{"compound": "Mo1 O5 V1", "space_group": "P4/n, #85", "system": "W substitutional on Mo, 1/4 substitution", "method": "r2SCAN", "remark": "doubtful", "net spin magnetic moment per cell [μB]": 4}